Calculated properties

harmonic phonons (r²SCAN, with PBEsol+U's Born charges) gives CuZn3Ni36O40 in P-1 a minimum optical phonon frequency at q = 0 (r2SCAN, imaginary given as negative) of 84 cm^-1, a highest Γ-point phonon frequency without LO-TO splitting (r2SCAN) of 531 cm^-1, an ω_min at cell-doubling q-points (r2SCAN, negative if imaginary) of 37 cm^-1, a largest imaginary phonon frequency (r2SCAN, given as negative, 0 if none) of 0 cm^-1, a r²SCAN maximum phonon frequency ω_max of 570 cm^-1 and a mean vibrational frequency from the r²SCAN functional of 311 cm^-1. r2SCAN meta-GGA gives InHf6N4 in Cmcm, no. 63 a mass per unit volume of 13.15 g/cm3, a decomposition energy (negative if stable) of 120 meV/atom, a cohesive energy per atom of 6.80 eV per atom and a N(E_F) of 0.39 per eV per atom. r2SCAN meta-GGA predicts that a neutral N vacancy (VN) in Sc4N2S3 in C2/m, no. 12 has a change in net spin moment caused by a single vacancy of 0.00 μ_B. r²SCAN+rVV10 gives Sc6Se5 in C2/m, no. 12 a cell volume per atom of 21.0 Å^3/atom. r²SCAN+U+rVV10 gives the (100) facet of jacobsite (manganese ferrite) a semilocal electron affinity χ = E_vac − E_C of 3.93 eV and a VBM depth below vacuum (semi-local functional) of 4.92 eV. r2SCAN meta-GGA predicts that PrCoC2 in Cc has a formation energy of -0.27 eV per atom. vdW-DF-cx predicts that Sc2GeTe4 in C2/m, no. 12 has a mass per unit volume of 5.53 g/cm3 and a decomposition energy (negative if stable) of 40 meV/atom. HSE06 hybrid DFT predicts that Rb2Mo3O10 in C2/c has a cell volume per atom of 18.4 Å^3/atom. r2SCAN meta-GGA gives V6FeAl (211) in Pm-3, no. 200 a work function φ of 4.16 eV. r2SCAN meta-GGA predicts that Hf3Tc2Au in P4/mmm, no. 123 has a G of 72 GPa and an E of 190 GPa. r²SCAN+rVV10 gives Ra19In9N9 in C2/m, no. 12 a cell volume per atom of 33.0 Å^3/atom. DD-r²SCANH with spin-orbit coupling predicts that ordered In0.5Al0.5N in P3m1, no. 156 has a DD-r2SCANH minimum direct gap minus fundamental gap of 0.00 eV.